Compound & Space group & Case & Theory & Result \\
\hline
MgLuPt2Al2 & P-3m1 & - & DFT-PBEsol & ρλ perpendicular to the c-axis 10.37 10⁻¹⁶ Ω m²; ρλ along the c-axis 10.82 10⁻¹⁶ Ω m²; Poisson's ratio (Hill) 0.316; isotropic aggregate VP 4.209 km s⁻¹; polycrystalline shear wave velocity 2.184 km s⁻¹; θD from elastic constants 281.7 K \\
ScPt₂Ag & I4/mmm & lattice parameters set to ScPt₂Zn values & DFT-PBEsol & ρλ perpendicular to the c-axis 16.10 10⁻¹⁶ Ω m²; ρλ along the c-axis 12.29 10⁻¹⁶ Ω m² \\
Au₂CuIn & I4/mmm & - & DFT (r2SCAN) & ρλ perpendicular to the c-axis 8.848 10⁻¹⁶ Ω m²; ρλ along the c-axis 7.903 10⁻¹⁶ Ω m² \\
MgVRh₂ & P4/mmm & - & DFT-PBEsol & ρλ perpendicular to the c-axis 8.059 10⁻¹⁶ Ω m²; ρλ along the c-axis 6.356 10⁻¹⁶ Ω m² \\
TaGe & P6̄m2 & - & DFT (r2SCAN) & ρλ perpendicular to the c-axis 11.71 10⁻¹⁶ Ω m²; ρλ along the c-axis 12.52 10⁻¹⁶ Ω m² \\
ZnIn & P6₃/mmc & - & DFT-PBEsol & ρλ perpendicular to the c-axis 9.482 10⁻¹⁶ Ω m²; ρλ along the c-axis 10.11 10⁻¹⁶ Ω m² \\
YZrInGa & P4mm & - & DFT-PBEsol & ρλ perpendicular to the c-axis 10.10 10⁻¹⁶ Ω m²; ρλ along the c-axis 23.82 10⁻¹⁶ Ω m²; Poisson's ratio (Hill) 0.292; isotropic aggregate VP 4.457 km s⁻¹; polycrystalline shear wave velocity 2.417 km s⁻¹; θD from elastic constants 289.3 K \\
δ′-NbN & P63/mmc & -0.8% uniaxial strain along [0001] & DFT (r2SCAN) & ρλ perpendicular to the c-axis 27.49 10⁻¹⁶ Ω m²; ρλ along the c-axis 19.39 10⁻¹⁶ Ω m²; E_strained − E_unstrained 1.359 meV/atom; uniaxial tensile stress (negative in compression) -4.913 GPa \\
CaLaNi & I4mm & - & DFT-PBEsol & ρλ perpendicular to the c-axis 13.61 10⁻¹⁶ Ω m²; ρλ along the c-axis 18.51 10⁻¹⁶ Ω m²; Poisson's ratio (Hill) 0.311; isotropic aggregate VP 3.346 km s⁻¹; polycrystalline shear wave velocity 1.752 km s⁻¹; θD from elastic constants 196.0 K \\
TiTaAu & P4/nmm & - & DFT-PBEsol & ρλ perpendicular to the c-axis 7.777 10⁻¹⁶ Ω m²; ρλ along the c-axis 17.22 10⁻¹⁶ Ω m²; Poisson's ratio (Hill) 0.330; isotropic aggregate VP 4.344 km s⁻¹; polycrystalline shear wave velocity 2.189 km s⁻¹; θD from elastic constants 285.3 K \\
Rh₃Al & I4/mmm & lattice parameters set to Ag₃Al values & DFT (r2SCAN) & ρλ perpendicular to the c-axis 22.75 10⁻¹⁶ Ω m²; ρλ along the c-axis 20.46 10⁻¹⁶ Ω m² \\
LaIr3Ni2 & P6/mmm & - & DFT-PBEsol & ρλ perpendicular to the c-axis 8.930 10⁻¹⁶ Ω m²; ρλ along the c-axis 10.87 10⁻¹⁶ Ω m²; Poisson's ratio (Hill) 0.314; isotropic aggregate VP 4.890 km s⁻¹; polycrystalline shear wave velocity 2.545 km s⁻¹; θD from elastic constants 337.1 K \\